[r2SCAN meta-GGA] CaTi2SnO6 (P21/m): enthalpy of formation = -2.9 eV atom⁻¹
[r2SCAN+U] LiCo4GaO8 (P63mc): incompressibility = 233 GPa
[r2SCAN meta-GGA] half-Heusler LiCdAs: enthalpy of formation = -0.6 eV atom⁻¹
[r2SCAN meta-GGA] Sc7ZrO4 (R3m): room-temperature resistivity = 139 μΩ cm
[Slack's formula on r2SCAN+rVV10's elastic constants] Cs5RbIn2Bi2As2 (C2/m): phonon thermal conductivity at T = 300 K (Slack model) = 0.2 W/(m·K)
[r2SCAN meta-GGA] YNi2Cu2Zn (Cmmm): phonon-limited resistivity at 300 K along the most conductive direction (r2SCAN) = 8.20 μΩ cm, ρ_max/ρ_min over crystal directions in r2SCAN = 1.90, ρ_ph(77 K) from Ziman's formula with r2SCAN = 1.82 μΩ cm, phonon-limited (1/ρ)(dρ/dT) at T = 300 K from r2SCAN = 0.361 % per K, τ_Drude (300 K, r2SCAN) = 16.0 fs, ħω_p (r²SCAN) = 5.12 eV
[r2SCAN+U+rVV10] Ni2SiO4 (Fd-3m), temperature: 300: Γ_4ph/Γ_total of heat-carrying phonons at 300 K (r2SCAN+U, BTE) = 2.9 %, MFP above which phonons contribute half of κ_L at 300 K from the Boltzmann transport equation with r²SCAN+U = 130.6 nm
[r2SCAN meta-GGA] AlB2-type LuB2(0001) surface: electron work function = 3.3 eV
[r2SCAN+rVV10] Sr2AuTe (Cmcm): net magnetic moment μ = 0.0 μB per atom
[r2SCAN+rVV10] K2Hg3Cd3Po4Te3 (P3): mass density = 7.17 g cm⁻³, E_compound − E_competing phases = 27 meV/atom, E_coh = 2.14 eV atom⁻¹
[HSE06 hybrid DFT] LaHS (P-6m2): theoretical direct gap E_g^dir = 3.45 eV
[r2SCAN+U] MnTcO3 (Pnma): incompressibility = 203 GPa
[r2SCAN+U] BaFe2O4 (P21): enthalpy of formation = -2.2 eV atom⁻¹
[r2SCAN+rVV10] PbAs2Te4 (C2/c): mass density = 6.38 g cm⁻³, E_compound − E_competing phases = 35 meV/atom, E_coh = 2.86 eV atom⁻¹
[r2SCAN meta-GGA] Be5PtTe6 (P-4m2), temperature: 300: phonon thermal conductivity κ_ph in the direction where it is highest, from the Boltzmann equation with r2SCAN at 300 K = 31.54 W/(m·K), isotropic average of the lattice thermal conductivity tensor at 300 K without isotopic disorder (phonon Boltzmann equation, r2SCAN meta-GGA) = 31.54 W/(m·K), four-phonon contribution to the total scattering rate of heat-carrying phonons at 300 K (BTE, r2SCAN) = 8.6 %, phonon MFP at 50% of cumulative κ_L at 300 K from the Boltzmann transport equation with r2SCAN = 92.0 nm, κ_L along a at 300 K (BTE, r2SCAN) = 31.54 W/(m·K), κ_ph(300 K) parallel to b from the Peierls–Boltzmann equation at the r²SCAN level = 31.54 W/(m·K)
[Boltzmann equation in r2SCAN] BaNi3O6 (C2/m), temperature: 300 (remark: without scattering by spins): directionally averaged lattice thermal conductivity κ_L at 300 K from the r2SCAN phonon BTE = 13.61 W/(m·K), r2SCAN phonon thermal conductivity κ_ph in the direction of poorest heat conduction at 300 K = 5.25 W/(m·K), maximum-to-minimum directional phonon thermal conductivity ratio at 300 K from the r²SCAN functional = 3.6
[HSE06 hybrid DFT] NiPt2Se3 (P42/mbc): theoretical direct gap E_g^dir = 1.17 eV, mass density = 9.97 g cm⁻³
[r2SCAN meta-GGA] Pd3As2Se (P63/mmc): atomic volume = 18 Å3/atom
[r2SCAN meta-GGA] Ti2O3F2 (C2/c): atomic volume = 11 Å3/atom
[DFT (PBEsol)] Mg2Rh2B (I4/mmm): net magnetic moment μ = 0.0 μB per atom
[r2SCANh] Lu2W3O12 (P-421m): theoretical direct gap E_g^dir = 5.59 eV, mass density = 6.55 g cm⁻³, E_compound − E_competing phases = 19 meV/atom
[r2SCAN meta-GGA] ZnGaAsS (R3m): G = 42 GPa, Young's modulus (Y) = 106 GPa
[r2SCAN meta-GGA] Rh3IrO6 (R3): enthalpy of formation = -0.8 eV atom⁻¹
[r2SCAN, with independent particles] DyLu3Hg4 (Im-3m): k (film, λ = 193 nm) = 1.93, n (film, λ = 193 nm) = 1.42, absorber thickness for OD = 3 at λ = 193 nm = 57 nm